Task: estimate the DFT-r2SCAN result for Pb2SnS3 (space group Immm) (+1.5% equibiaxial strain in (010)).
Answer: energy relative to the unstrained cell 5.267 meV/atom and mean in-plane stress, positive in tension 2.078 GPa